Computed values

| formula | space group | system | lab value | theory | remark | result |
|---|---|---|---|---|---|---|
| Mo$_{4}$S$_{7}$Se | P3m1, trigonal | under 1 GPa | - | GLLB-SC | - | harmonic mean of the directional hole effective masses 0.955 m_0 |
| ε1-Cu3Ge | Pmmn | +1.2% shear strain between [001] and [100] | - | PET-OMat-S (machine-learned potential) | - | strain energy per atom 0.249 meV/atom; shear stress 0.531 GPa |
| Fe1 O6 Pb2 Sn1 | #123 | - | - | LDA | doubtful: it includes the strain energy of another functional's geometry | ΔH$_{f}$ -1.63 eV per atom |
| SnWO$_{5}$ | Pm, monoclinic | - | - | HSE06 | - | computed direct band gap 2.368 eV |
| VTi$_{3}$Si$_{3}$Ge | Pm, monoclinic | - | - | PET-OMAD-S (machine-learned potential) | without LO-TO splitting | highest phonon wavenumber at q = 0 (without LO–TO splitting) 405 cm-1 |
| 3C-Ag | - | - | bulk modulus 105 GPa (adiabatic) | r²SCAN | - | compression modulus 105 GPa |
| NbZrN$_{2}$ | P-6m2, hexagonal | - | - | r2SCAN+SOC | - | mean density of states in a window of roughly ±0.2 eV centred on E$_{F}$ 0.374 states/eV per atom |
| InGa$_{3}$N$_{3}$As | Cm, monoclinic | - | - | LDA | - | average volume per atom 14.6 Å^3/atom |